DFT results

Task: estimate the PBE0-D3(BJ) result for the gas-phase reaction VEt4 → VEt3 + Et.
Answer: bond dissociation energy at 298 K (as an enthalpy) 186.3 kJ mol⁻¹ and entropy change of the reaction at 298 K and 1 bar 187 J/(mol K)

Task: estimate the ωB97M-V//ωB97X-D3(BJ) result for the gas-phase dissociative electron attachment e⁻ + TaCl3(OMe) → TaCl3 + OCH3⁻ (remark: not checked against measurements; a ground state's spin is unsure; spin-contaminated).
Answer: thermochemical threshold E$_{th}$(0 K) 2.93 eV

Task: estimate the r²SCAN+rVV10 result for t-ZrO$_2$:Sc (P42/nmc) with 12.5% Sc on the cation sublattice and 3.12% charge-compensating V_O on the O sublattice (0 GPa, Zr$_{28}$Sc$_4$O$_{62}$ quasirandom supercell, single configuration).
Answer: mass density 5.829 g cm⁻³ and effective frequency of the polar phonons 235 cm^-1

Task: estimate the RPBE on r²SCAN geometries result for Na at an Ta site in a-Ta$_{36}$Si$_{14}$N$_{50}$ (mean of the per-site values) (remark: not checked against measurements; a learned potential made the glass; only 1 site gave a value).
Answer: E$_f$ of the substitutional defect relative to bulk Na and bulk Ta 1.02 eV

Q: What does transition-state theory on r²SCAN+rVV10 give for the reaction OH* + MeSH → SMe* + H2O (MeSH = methanethiol) on amorphous HfO$_2$ with 6.7 OH per 100 Å² of surface (in-plane cell area 1.19 nm², pressure of the gas 10 Pa) (remark: this method missed its lab check on sticking probabilities; an unconfirmed saddle; one patch of a glass that a learned potential made; the saddle may be that of another motion; with estimated vibrations)?
A: The activation energy for reaction out of the adsorbed state from the Arrhenius equation at 250 °C is 0.40 eV, the log10 of the attempt frequency for reaction from the adsorbed state in s⁻¹ at 250 °C is 13.5, the log10(k/s⁻¹) from the adsorbed state at 250 °C is 9.6 and the log10 of the probability of reaction per gas-surface collision at 250 °C is -2.2.

Q: What does transition-state theory with Eckart tunneling on ωB97M-V//ωB97X-D3(BJ) give for the gas-phase protolysis Rh(CH2CHCH2)(CO)2 + CH3OH → Rh(CH3O)(CO)2 + CH3CHCH2 (remark: this method missed its lab check on rates)?
A: The common logarithm of the limiting high-pressure reaction probability per collision at 100 °C is -14.3, the common logarithm of the limiting high-pressure reaction probability per collision at 200 °C is -12.3, the common logarithm of the limiting high-pressure reaction probability per collision at 300 °C is -11.1 and the common logarithm of the limiting high-pressure reaction probability per collision at 400 °C is -10.2.

Q: What does harmonic transition-state theory on rev-vdW-DF2 give for HCl* + O* → OH* + Cl* on Ru(0001) (remark: this method missed its lab check on barriers; a lower minimum lies just before the saddle)?
A: The 200 °C forward rate constant per site at unit coverages, log10(k/s⁻¹) is 13.0, the 300 °C forward rate constant per site at unit coverages, log10(k/s⁻¹) is 12.7 and the 400 °C forward rate constant per site at unit coverages, log10(k/s⁻¹) is 12.5.

Task: estimate the DFT (r2SCAN) result for Al incorporated on the Si sublattice where Si-terminated CoSi$_2$(111) meets Ti(0001) in a coincidence lattice (area per solute 0.86 nm², surface cell ratio 7:12, relative rotation 10.9°, residual Ti strain -2.2% / -2.2%) (remark: not checked against measurements; an idealized interface, with no sites tried inside the Ti; the partner has distorted; the fracture surfaces are metastable; the host has moments that may be an artifact; the interface was relaxed in a higher electronic state; the conductor would break within itself first).
Answer: bulk-to-free-surface segregation energy of a substitutional solute, bulk CoSi$_2$ to CoSi$_2$ fracture surface (negative ⇒ segregation favoured) -0.05 eV

Task: estimate the HSE06-D3(BJ)//r²SCAN+rVV10 with a ωB97M-V cluster correction result for the reaction SbH3(g) → SbH2* + H* (dissociative adsorption) at two bonded surface atoms (bare Si and bare Si) on H-terminated Si(110) except at the reaction site (1.25 nm² surface cell) (remark: r2SCAN+rVV10 missed its lab check on barriers).
Answer: forward reaction barrier from the adsorbed state 0.26 eV, transition-state energy relative to the separated reactants -0.32 eV and barrier for the reverse reaction 2.54 eV

Q: What does B2GP-PLYP-D3(BJ)//ωB97X-D3(BJ) give for the gas-phase ion-pair formation e⁻ + SnEt3Cl → SnEt3⁺ + Cl⁻ + e⁻ (remark: not checked against measurements)?
A: The thermochemical threshold E$_{th}$(0 K) is 6.84 eV.

Task: estimate the transition-state theory on HSE06-D3(BJ)//r²SCAN+rVV10 result for the etch step (*O)3Si(OH) + HF(g) → (*O)2SiF(OH) + *OH (HF breaking the Si-O back bond, with a neighbouring group of the surface as the proton's relay) on amorphous SiO$_2$ surface with 1.4 free OH/nm² (at the Si atom initially coordinated to four O atoms at 1.62, 1.64, 1.64 and 1.66 Å, breaking the 1.64 Å bond, 1.45 nm² supercell) (remark: r2SCAN+rVV10 missed its lab check on barriers; one patch of a glass that a learned potential made; one site of one small amorphous model; other bonds change too; the surface is metastable, as it has a lower form).
Answer: log₁₀ of the barrier-crossing rate (s⁻¹ per free site) from the gas phase at 25 °C and 1 Torr -15.7, log₁₀ of the barrier-crossing rate (s⁻¹ per free site) from the gas phase at 250 °C and 1 Torr -8.0, log₁₀ of the barrier-crossing rate (s⁻¹ per free site) from the gas phase at 600 °C and 1 Torr -3.9, log10 of the rate constant in s⁻¹ for reaction from the adsorbed state at 25 °C -12.5, log10 of the rate constant in s⁻¹ for reaction from the adsorbed state at 250 °C -2.1 and log10 of the rate constant in s⁻¹ for reaction from the adsorbed state at 600 °C 3.3

Task: estimate the LAK on r²SCAN geometries result for a Zn atom (bonded to 4 O; 3.80 Å from the defect) at an O vacancy holding one H (charge +1; as H on metal; the missing O was bonded to 1 In and 2 Zn; nearest metals Zn at 1.9 Å, In at 2.1 Å, Zn at 2.4 Å, Zn at 3.0 Å and Zn at 3.0 Å) in amorphous InGaZnO_x (In/Ga/Zn molar ratio 1/3/6) (remark: such values missed their lab check; a learned potential made the glass).
Answer: electric quadrupole interaction constant C_Q(⁶⁷Zn) 14.9 MHz